Simulation summary

Compound, Space group, System, Functional, Remark, Result
B-Nb2O5, C2/c, Ru on Nb's site, DD-RSH-CAM, -, "PL FWHM (300 K, hole capture, initial charge -1) 0.65 eV"
hydroxylated monoclinic HfO2 (-111) facet with 2.3 terminal OH and 2.3 μ-OH groups per nm², -, "C atom (in C13H17Hf; bonded to H, 2 C and Hf; one of 8 alike) of the adsorbed product of the step O-H* + Hf(MeCp)2Me(OMe) → O-Hf(MeCp)2Me* + MeOH, coverage 0.76 per nm²", HSE06 ΔSCF on r2SCAN+rVV10 geometries, not checked against measurements; the product may have lower forms, "core-level C 1s binding-energy shift (relative to C bonded to H, 2 C and Hf in gaseous Hf(MeCp)2Me(OMe), 1.42, 1.42 and 2.50 Å from its heavy neighbours) -0.25 eV"
alpha-Al2O3, "R-3c, no. 167", "H-C pair (H_i–C_O), charge +1, C1 symmetry, local vibrational mode: the 2nd highest of 3, a bend or wag of H across its bond to C", PBEsol at r2SCAN's lattice, -, harmonic vibrational frequency 1246 cm-1
low-density non-crystalline InGaZnO4 (mass density 5.53 g/cm³), -, "O atom (bonded to 1 In, 1 Ga and 2 Zn at 1.88 to 2.26 Å), defect-free, quenched sample 4", HSE06 on r2SCAN geometries, such values missed their lab check; a learned potential made the glass, electric quadrupole coupling constant C_Q of the O-17 nucleus 3.30 MHz
Al(CH3CH(CH2)CH3)2(EtCp) adsorbed on Al-terminated RuAl(100), -, -, optB88-vdW//rev-vdW-DF2, the same calculation in rev-vdW-DF2 missed its lab check on binding energies, adsorption free energy in the harmonic approximation at 200 °C and 10 Pa -0.60 eV; adsorption free energy in the harmonic approximation at 300 °C and 10 Pa -0.27 eV; adsorption free energy in the harmonic approximation at 400 °C and 10 Pa 0.05 eV
Si(100)-2×1 with the dangling bond of every dimer atom saturated by one Cl, -, "etch step (*Si)2(*SiCl)CCl + HCl(g) → (*Si)(*SiCl)CHCl + *SiCl (HCl breaking the C-Si back bond; C in place of the reacting Si atom), 1.18 nm² cell", transition-state theory on RPBE//r2SCAN+rVV10, r2SCAN+rVV10 missed its lab check on barriers; a higher saddle may lie on the way, log10 of the forward rate per vacant site (s⁻¹) from the gas at a reactant partial pressure of 1 Torr and 25 °C -38.8; log10 of the forward rate per vacant site (s⁻¹) from the gas at a reactant partial pressure of 1 Torr and 250 °C -21.0; log10 of the forward rate per vacant site (s⁻¹) from the gas at a reactant partial pressure of 1 Torr and 600 °C -11.4
the gas-phase ligand exchange Pt(MeCp)(CH3)3 + AlCl3 → Pt(MeCp)(CH3)2Cl + Al(CH3)Cl2, -, -, transition-state theory with Eckart tunneling on PBE0-D3(BJ)//ωB97X-D3(BJ), not checked against measurements, log10 k_HPL at 100 °C (k in cm³/molecule/s) -23.8; log10 k_HPL at 200 °C (k in cm³/molecule/s) -22.2; log10 k_HPL at 300 °C (k in cm³/molecule/s) -21.1; log10 k_HPL at 400 °C (k in cm³/molecule/s) -20.2
an extra Ru atom in hydrogenated amorphous silicon carbonitride (SiCN:H) with 39% H, -, "charge +3, mean over cells' lowest sites", r²SCAN, the glass is a bond-switching model; charge or spin leaves the guest in some cells; an electronic state is unsure, atoms-in-molecules (AIM) charge on Ru 0.59 e; total magnetization 1 μ_B
orthorhombic Ru2Si, "Pnma, no. 62", stoichiometric crystal, PBEsol + transition-state theory with r2SCAN vibrations, the same calculation in r2SCAN missed its lab check on diffusion in compounds; a lower path may exist, activation energy for net-transport (not tracer) diffusion of Si along the a axis at 300 °C 4.10 eV; log10 of the mass-transport (non-tracer) diffusion coefficient of Si along the a axis in cm²/s at 100 °C -54.8; log10 of the mass-transport (non-tracer) diffusion coefficient of Si along the a axis in cm²/s at 300 °C -35.5; log10 of the mass-transport (non-tracer) diffusion coefficient of Si along the a axis in cm²/s at 400 °C -30.1
"freestanding (10-10)-oriented film of wurtzite ZnO (P63mc, 6 cation layers thick)", -, bare, r2SCAN+rVV10, not checked against measurements, ratio of mid-film to bulk polar displacement along the bulk polar direction 101 %; size of the in-plane polar shift between the cation and anion sublattices in the middle of the film 0.629 Å; magnitude of the out-of-plane cation–anion polar displacement at the film center 0.001 Å
a Si dangling bond (backed by three Si) near the interface of HfO2/SiO2 on Si(001), -, "0.6 Å into the Si from interface 4, the lower (001) face of Si against SiO2, total charge 0, reaction: Si-H → H in one of that atom's back bonds", HSE06, one path at one site in one model; this method missed its lab check, ΔE‡ (forward) 1.51 eV; activation energy of the reverse reaction 0.20 eV; EFS − EIS 1.31 eV
amorphous SiO2 surface with an OH density of 4.1 nm⁻², -, "reaction O-H* + O-HfI3* → (O)2HfI2* + HI (later ligand exchange; following O-H* + HfI4 → O-HfI3* + HI; the grafted Hf is bonded to one O and one OH of the surface), 1.45 nm² cell", RPBE//r2SCAN+rVV10, r2SCAN+rVV10 missed its lab check on barriers; one patch of a glass that a learned potential made, "barrier height 0.88 eV; energy barrier of the reverse surface reaction, from adsorbed products 0.41 eV; ΔE‡_overall, largest rise from any state to a subsequent one, desorption step included 0.88 eV"
a Si dangling bond (backed by three C) with added H near the interface of SiO2 on the polar faces of 4H-SiC (model 3), -, "0.7 Å into the 4H-SiC from interface 1, the Si face, (0001), of 4H-SiC against SiO2", r²SCAN, one site in one model; a lower structure may be missing; the same calculation in HSE06 missed its lab check, binding energy (positive if bound) relative to interstitial H 5.0 Å into the 4H-SiC (Fermi level at the VBM of 4H-SiC) 1.38 eV; binding energy (positive if bound) relative to interstitial H 5.0 Å into the 4H-SiC (Fermi level at mid-gap of 4H-SiC) 3.75 eV; binding energy (positive if bound) relative to interstitial H 5.0 Å into the 4H-SiC (Fermi level at the CBM of 4H-SiC) 2.58 eV
bare Ru(0001), -, "reaction [C4H7O]* + Ru(dmbd)(CO)3 → [C4H7O]Ru(dmbd)(CO)2* + CO (Ru(dmbd)(CO)3 = tricarbonyl(2,3-dimethylbutadiene)ruthenium) at a full inhibitor layer of butanal (bound by butanal → C4H7O* + ½ H2; 3.8 per nm²), 1.57 nm² cell", r2SCAN+rVV10, "not checked against measurements; from a constrained structure, not a true saddle; the constraint may raise the top; the products lie above the transition state", transition-state energy referenced to the reactants at infinite separation 1.75 eV
5-coordinate surface site on α-AlF3(01-12), -, "reaction Al(THF)* + 3 F* → Al vacancy + AlF3(THF)(g) at a top Al atom (originally bonded to 5 F), 1.92 nm² cell", HSE06-D3(BJ)//r2SCAN+rVV10, not checked against measurements, energy cost of releasing the etch product from the surface into the gas phase 5.44 eV
a bilayer of α-In2Se3 (fourfold side up) on α-In2Se3 (fourfold side down) sliding from AbBcA BaCcB to AbBcA CbAaC stacking, -, "at -4% biaxial strain, sites lettered from the bottom, anions in capitals", rev-vdW-DF2, not checked against measurements, monolayer 2D elastic constant C11 84.4 N/m; monolayer 2D elastic constant C12 38.3 N/m
solid Sc(iPr-guan)3, -, "molecular crystal, space group P-1, 2 formula units per primitive cell", PBE0-D4//rev-vdW-DF2, "the same calculation in rev-vdW-DF2 missed its lab check on differences between like compounds; melting and decomposition are ignored; this method overstates metal-organics' vapor pressures, on average over tenfold", log10 of the vapor pressure in Pa at 25 °C -2.8; log10 of the vapor pressure in Pa at 175 °C 4.1; log10 of the vapor pressure in Pa at 225 °C 5.4; log10 of the vapor pressure in Pa at 275 °C 6.5; temperature for a sublimation pressure of 1 Torr 392 K
clean tungsten (110) surface, -, "reaction HfCl4 → HfCl3* + Cl* at a full inhibitor layer of hexanethiol (bound by HexSH → C6H13S* + ½ H2; 6.1 per nm²), 1.48 nm² cell, gas at 10 Pa", transition-state theory on rev-vdW-DF2//r2SCAN+rVV10, "not checked against measurements; a higher saddle may lie on the way; from a constrained structure, not a true saddle; the inhibitors move aside, over an unknown barrier; the top may be a constrained point on the way into the layer; with estimated vibrations", log10(k/s⁻¹) from the adsorbed state at 250 °C -8.5
neutral Co atom interacting with a neutral W atom in vacuum, -, "lowest electronic state found, head-on collision, by centre-of-mass energy", scalar-relativistic LDA, "not checked against measurements; lacks spin-orbit coupling, which matters here", minimum interatomic separation R_min in a collision at 1 eV 1.531 Å; minimum interatomic separation R_min in a collision at 3 eV 1.487 Å; minimum interatomic separation R_min in a collision at 10 eV 1.386 Å; minimum interatomic separation R_min in a collision at 30 eV 1.241 Å; minimum interatomic separation R_min in a collision at 100 eV 1.040 Å
orthorhombic Sr2Pt2Cd, "Immm, no. 71", "r2SCAN structure, axes a < b < c", PBEsol + Boltzmann transport with a constant mean free path, the same calculation in r2SCAN missed its lab check, apparent carrier concentration from the magnitude of the mean Hall coefficient at 295 K 11.4 ×10²² cm⁻³; μH/λ at 295 K (mean free path λ in nm) 0.339 cm² V⁻¹ s⁻¹
the reaction SiHCH3* → SiCH3* + H* on Si-terminated C49-TiSi2(021) (axes a < c < b), -, -, harmonic transition-state theory on RPBE//rev-vdW-DF2, -, "log10 kf(200 °C) in s⁻¹ 11.7; log10 kf(300 °C) in s⁻¹ 12.0; log10 kf(400 °C) in s⁻¹ 12.3; log₁₀(k_−1/s⁻¹), reverse step, per site with θ = 1 for each reacting adsorbate, T = 300 °C 7.6"
a-Ta3N5, -, "one H2O molecule, at one cell's lowest site, centred 2.33 Å from the nearest atom of the undisturbed glass, closest contact H to N 2.20 Å", r2SCAN+rVV10, "not checked against measurements; a learned potential made the glass; for the intact gas, which may also react with the glass", "solution energy (relative to the free gas, negative if bound) -0.58 eV; zero-point energy (ZPE) contribution to the energy of solution 0.12 eV"
reaction tmm* → CH2C(CH)CH2* + H* on Mo/N-terminated β-Mo2N(001), -, tmm: trimethylenemethane, harmonic transition-state theory on rev-vdW-DF2, this method missed its lab check on barriers; the program warned about an electronic state, "log10 kf(200 °C) in s⁻¹ 7.6; log10 kf(300 °C) in s⁻¹ 8.5; log10 kf(400 °C) in s⁻¹ 9.2; log₁₀(k_−1/s⁻¹), reverse step, per site with θ = 1 for each reacting adsorbate, T = 300 °C 6.8"
"adsorbed SiH3Cl on clean Pnma NiSi(010), with b the shortest cell edge", -, "coverage 0.89 per nm², intact", RPBE, "partly dissociated, with a bond stretched by over 18%; the thin slab distorts; the surface is metastable, as it has a lower form; at best metastable, as a reacted form is lower in r2SCAN+rVV10", closest bonding distance of adsorbate Cl to surface Ni 2.35 Å